Computed values

Task: estimate the r2SCAN result for holmium nitride (Fm-3m).
Answer: vibrational contribution to the free energy at 50 K 51 meV atom⁻¹, vibrational contribution to the free energy at 100 K 49 meV atom⁻¹, vibrational contribution to the free energy at 200 K 37 meV atom⁻¹, vibrational contribution to the free energy at 298 K 16 meV atom⁻¹, vibrational contribution to the free energy at 600 K -88 meV atom⁻¹ and vibrational contribution to the free energy at 1000 K -283 meV atom⁻¹

Q: What does r2SCAN with spin–orbit coupling give for p-type conduction in silver niobium sulfide Ag<sub>3</sub>NbS<sub>4</sub> (P-43m)?
A: The peak relaxation-time-normalized power factor at 300 K is 16 ×10¹⁰ W/(m K² s), the peak relaxation-time-normalized power factor at 600 K is 40 ×10¹⁰ W/(m K² s) and the peak relaxation-time-normalized power factor at 900 K is 58 ×10¹⁰ W/(m K² s).

Q: What does r2SCAN give for Cu3Au-type CrPt<sub>3</sub> (300 K)?
A: The percentage ratio of third-order to harmonic forces under classical thermal sampling is 16, the 4ph percentage of the scattering rate of heat-carrying modes is 6 and the percentage contribution of tunneling to thermal conductivity is 2.

Task: estimate the r2SCAN+U result for K2NiF4-type SrLaCoO<sub>4</sub> (I4mm) (600 K).
Answer: median free path ℓ of the phonons that carry heat 18 nm, v<sub>median</sub> of heat-carrying phonons 3.4 km/s and median relaxation time of heat-carrying phonons 4.0 ps

Q: What does r2SCAN give for rock salt strontium oxide (Fm-3m) (600 K)?
A: The phonon thermal conductivity (κ<sub>ph</sub>) is 5.8 W/m·K, the κ<sub>lat</sub> without phonon-isotope scattering is 5.8 W/m·K, the lattice thermal conductivity at a grain size of 100 nm is 3.6 W/m·K, the phononic thermal diffusivity is 2.5 mm²/s, the isochoric heat capacity per unit volume is 2.35 MJ/(m³ K) and the anharmonic phonon linewidth as a percentage of phonon frequency (weighted by heat capacity) is 6.8.

Q: What does r2SCAN+rVV10 give for PtAsS<sub>4</sub> (C2/m) (300 K)?
A: The median group speed of heat-carrying modes in the direction of poorest heat conduction is 1.3 km/s and the median phonon scattering time for heat-carrying modes in the direction of poorest heat conduction is 45 ps.

Q: What does r2SCAN give for intermetallic Ta<sub>2</sub>NiRuSn<sub>2</sub> (I-42d)?
A: The peak electromechanical coupling k² of the shear thickness mode is 3.6 %, the highest transverse thin-film piezoelectric coefficient e<sub>31</sub>,f is 1.05 C/m² and the energy-harvesting figure of merit FOM_max is 4.0 GPa.

Task: estimate the PBEsol on HSE06 bands with spin–orbit coupling result for p-type conduction in scandium rhodium fluoride ScRhF<sub>6</sub> (R-3) (remark: At their thermal speed the carriers would travel less than 0.5 nm between collisions, so transport in bands, which the calculation assumes, doesn't hold).
Answer: transport effective mass along the a axis at 300 K 42 m₀ and inertial (conductivity) effective mass parallel to c at 300 K 11 m₀

Task: estimate the r2SCAN result for Cu2ZnSiSeS3 (Cm) (at 600 K).
Answer: phonon thermal conductivity (κ<sub>ph</sub>) 3.0 W/m·K, κ<sub>lat</sub> without phonon-isotope scattering 3.0 W/m·K, lattice thermal conductivity at a grain size of 100 nm 1.7 W/m·K, phononic thermal diffusivity 1.4 mm²/s, isochoric heat capacity per unit volume 2.15 MJ/(m³ K) and anharmonic phonon linewidth as a percentage of phonon frequency (weighted by heat capacity) 5.8

Q: What does HSE06 with spin–orbit coupling give for electrons in BaSrMgSb2 (Cmc21)?
A: The Seebeck coefficient (1e+18 cm⁻³ doping, 300 K) is -371 μV/K, the Seebeck coefficient (1e+19 cm⁻³ doping, 300 K) is -184 μV/K and the Seebeck coefficient (1e+20 cm⁻³ doping, 300 K) is -55 μV/K.

Task: estimate the r2SCAN+U and HSE06 result for InCr(BF4)F2 (P1).
Answer: static ε<sub>r</sub> 5.6

Task: estimate the HSE06 result for electrons in Tb2O2S (P-3m1).
Answer: Seebeck coefficient (1e+18 cm⁻³ doping, 300 K) -492 μV/K, Seebeck coefficient (1e+19 cm⁻³ doping, 300 K) -297 μV/K, Seebeck coefficient (1e+20 cm⁻³ doping, 300 K) -123 μV/K and Seebeck coefficient (1e+21 cm⁻³ doping, 300 K) -38 μV/K